Calculated properties

1. gaseous CFBrI2, name: bromofluorodiiodomethane: ωB97M-V//ωB97X-D3(BJ) (remark: not checked against measurements) ionization energy (adiabatic, cation rearranged) 9.32 eV, vertical EA 0.91 eV, EA_adiab 1.76 eV, vertical detachment energy (VDE) of the anion 2.67 eV
2. gaseous SiFBrI, name: bromofluoroiodosilyl radical: r²SCAN-D4//ωB97X-D3(BJ) adiabatic ionisation energy 7.84 eV
3. gaseous PtOF, name: fluorooxoplatinum: CCSD(T)//ωB97X-D3(BJ) (remark: not checked against measurements; a ground state's spin is unsure; spin-contaminated) adiabatic ionisation energy 10.84 eV
4. gaseous AsCl2(NHtBu), name: (tert-butylamino)dichloroarsine: ωB97M-V//ωB97X-D3(BJ) (remark: not checked against measurements; the ion is at best metastable) adiabatic ionisation energy 8.63 eV
5. gaseous Co(CO)(NO), name: carbonyl(nitrosyl)cobalt: r²SCAN-D4//ωB97X-D3(BJ) (remark: not checked against measurements) adiabatic ionisation energy 7.81 eV, vertical EA 1.18 eV, EA_adiab 1.54 eV
6. gaseous TiFCl, name: chlorofluorotitanium: CCSD(T)//ωB97X-D3(BJ) (remark: not checked against measurements) adiabatic ionisation energy 7.97 eV
7. gaseous HfCp, name: (cyclopentadienyl)hafnium: CCSD(T)//ωB97X-D3(BJ) (remark: not checked against measurements; spin-contaminated; a ground state's spin is unsure) adiabatic ionisation energy 6.16 eV
8. gaseous AlHCl, name: chlorohydridoaluminium: PBE0-D3(BJ)//ωB97X-D3(BJ) adiabatic ionisation energy 7.55 eV
9. gaseous SnF4(NCMe), name: (acetonitrile)tetrafluorotin: B2GP-PLYP-D3(BJ)//ωB97X-D3(BJ) (remark: not checked against measurements) ionization energy (adiabatic, cation rearranged) 11.10 eV, vertical EA 0.11 eV, adiabatic electron affinity (AEA) with the anion as a loose complex of fragments 2.23 eV, VDE of the anionic complex of weakly interacting fragments 4.57 eV
10. gaseous GeCl4(NH3), name: amminetetrachlorogermanium: B2GP-PLYP-D3(BJ)//ωB97X-D3(BJ) (remark: not checked against measurements; DFT may falsely share the charge between the ion's pieces) IE_ad (cation made up of loosely associated fragments) 9.52 eV
11. gaseous PtHMe2, name: hydridodimethylplatinum: ωB97M-V//ωB97X-D3(BJ) (remark: not checked against measurements) adiabatic ionisation energy 6.94 eV
12. gaseous ZnEt(iBu), name: ethyl(isobutyl)zinc: r²SCAN-D4//ωB97X-D3(BJ) (remark: not checked against measurements) adiabatic ionisation energy 7.70 eV